| formula | symmetry | functional | average volume per atom [A^3/atom] |
|---|---|---|---|
| Ge$_3$WN$_6$ | Pm, #6 | r2SCAN meta-GGA | 12.4 |